First-principles data

Compound	Symmetry	System	Functional	Remark	Result
antiperovskite ZnFe3C	-	gold-on-zinc substitution, 1 out of 8	MS1	doubtful: it includes the strain energy of another functional's geometry	substitutional energy 0.04 eV
CrNa2F4	P21/c, #14	(010) surface plane, slab thickness = 18.7 Å	DFT-PBEsol	-	E_vac − E_CBM 1.51 eV
HgCaO2	R-3m, #166	(11-20) surface plane, slab thickness = 7.1 Å	hybrid DFT (HSE06)	-	E_vac − E_VBM 5.88 eV
ZnCuNiRh	F-43m, #216	-	DFT (LDA)	-	calculated energy gap 0.00 eV
Cu3Ni	P4/mmm, #123	(110) surface plane, slab thickness = 5.3 Å	mBEEF	-	E_vac − E_F 4.74 eV
Mo3Ta	P4/mmm, #123	neutral tantalum-on-molybdenum antisite defect (site 2 of 4), 32-atom simulation cell, Mo-rich chemical potentials	BEEF-vdW	doubtful: it includes the strain energy of another functional's geometry	ΔE_f -0.05 eV
HfCdF6	Fm-3m, #225	(001) surface plane, slab thickness = 12.6 Å	PET-OMAD-S+D3(BJ) (machine-learned potential)	-	surface formation energy 0.34 J m-2
In2AgSr	Cmcm, #63	neutral indium-on-strontium antisite defect, simulation box of 32 atoms	DFT (LDA)	-	average DOS within approximately ±0.4 eV of the Fermi level 0.408 states/eV per atom
GaCd5Be2Se8	I222, #23	well-separated dopants	DFT (r2SCAN)	doubtful: the cell, or its vacuum, may be too small for this result	pair interaction energy (negative = attractive) -0.406 eV
In2Zr9Mg	P4/mmm, #123	neutral hydrogen interstitial, simulation box of 24 atoms	SOGGA11	-	average DOS within approximately ±0.4 eV of the Fermi level 0.939 states/eV per atom
Al4CuCo	P3m1, #156	silicon-on-aluminum substitution (next to 9 Al and 3 Cu), 1 out of 16	DFT-PBEsol	-	average DOS within approximately ±0.4 eV of the Fermi level 0.494 states/eV per atom; spin polarization near the Fermi level -14.35 %; M_tot per cell 2.339 μB; largest local magnetic moment (spin contribution) 0.625 μB
Au2RhY	I-4m2, #119	(100) surface plane, slab thickness = 8.3 Å	hybrid DFT (HSE06)	doubtful: the gap is so narrow that the bands may be crossed or inverted	calculated lowest direct band-gap energy E_dir 0.059 eV
Bi2AuMg6	P-62m, #189	neutral missing magnesium atom (10-fold site), 27-atom supercell, elemental reference states	vdW-DF-C09	doubtful: it includes the strain energy of another functional's geometry	ΔE_f 1.46 eV
Zn4Au3Rh2	P-3m1, #164	-	PET-OMat-S (machine-learned potential)	-	heat of formation -0.27 eV/atom
BiSnAuNi	P3m1, #156	(11-20) surface plane, slab thickness = 4.2 Å	DFT (r2SCAN)	doubtful	E_vac − E_F 4.17 eV
Bi2AuK5	R-3m, #166	neutral gold-on-bismuth antisite defect, 32-atom supercell, elemental reference states	DFT (LDA)	doubtful: it includes the strain energy of another functional's geometry	ΔE_f 2.19 eV